HgGeSe (P21/m), (100) surface; r2SCAN+rVV10; work function 4.32 eV
NiO5Sr3 (C2/m); r2SCAN+U; density 4.73 g/cm³; energy above competing phases 239 meV/atom
Ge3N4 (Pbcn); r2SCAN; net moment 0.00 μB/atom
NbSn (P2_13); r2SCAN; shear modulus 46 GPa; Young's modulus 124 GPa
I7ScTe (R-3); r2SCAN+rVV10; calculated least direct gap 1.72 eV
CGaTi6 (R-3); r2SCAN; volume 15.5 Å³/atom
GeOY2 (I-42d); r2SCAN; calculated band gap 0.46 eV
AgAl3O5 (C2/m); r2SCAN; calculated least direct gap 2.11 eV
Ba3O7Ti2 (Fmm2); HSE06; calculated least direct gap 4.03 eV
Cu2Mn3 (102) (I4/mmm); r2SCAN; surface energy 1.97 J/m2
Co6Pd2C (P4/mmm); r2SCAN; energy of formation 0.20 eV/atom
CoFO3Ti (Cc); r2SCAN+U; largest atomic moment 2.92 μB; magnetisation 0.00 T; lead of parallel spins over the best other order -101 meV per magnetic atom
HfO12W4 (I4/mmm); r2SCAN+U; density 8.52 g/cm³; energy above competing phases 119 meV/atom
Co4Pd4Zn (I4/mmm); r2SCAN; energy of formation -0.06 eV/atom
BeGe2Sb2 (C2/m); HSE06 with spin-orbit coupling; band gap by HSE06 with spin-orbit coupling 0.10 eV; inversion energy by HSE06 (negative if inverted) 0.24 eV
N5Sc3W (R-3m); r2SCAN; volume 12.7 Å³/atom
CrMnFeC (Pna21); r2SCAN; volume 9.9 Å³/atom
Mn3ZnN (P21/m); r2SCAN; density 6.57 g/cm³; cohesive energy 3.52 eV/atom; states at Fermi level 0.567 per eV per atom
AuGa2InO6 (Cmmm); r2SCAN; density 8.12 g/cm³; energy above competing phases 17 meV/atom; cohesive energy 4.39 eV/atom
Ba2OSe (P4/nmm); r2SCAN+rVV10; energy of formation -2.58 eV/atom
GeO4Ta (Pmmn); r2SCAN; energy of formation -2.44 eV/atom
OPtTh (P4/nmm); r2SCAN; energy of formation -2.57 eV/atom
Nb7B2 (Pmmn); r2SCAN; energy of formation -0.37 eV/atom
Cu2AgIn3 (Fmm2); r2SCAN; volume 18.5 Å³/atom
K4ScTe8Ti3 (R-3m); r2SCAN (remark: the magnetic order is undecided); largest atomic moment 0.96 μB; magnetisation 0.07 T; lead of parallel spins over the best other order -0.1 meV per magnetic atom
Ti2P3NO13 (Cc); r2SCAN+U; volume 12.4 Å³/atom
Mo3V5Zr4 (P-6m2); r2SCAN; volume 17.5 Å³/atom
Mg2SeTe (P-4m2); HSE06; calculated band gap 2.84 eV
Cu4O4Ta (P2); r2SCAN; calculated band gap 0.00 eV
BaO5Ru2 (P6_3mc); r2SCAN; volume 12.9 Å³/atom
Ir2O6Sn (R-3m); r2SCAN+rVV10 (remark: the magnetic order is undecided); largest atomic moment 0.23 μB; magnetisation 0.11 T; size of the spin polarisation at Fermi level 20 %; lead of parallel spins over the best other order 4 meV per magnetic atom
Ta2MoFe6 (I41/amd); r2SCAN; largest atomic moment 2.52 μB; magnetisation 1.38 T; size of the spin polarisation at Fermi level 27 %; lead of parallel spins over the best other order 138 meV per magnetic atom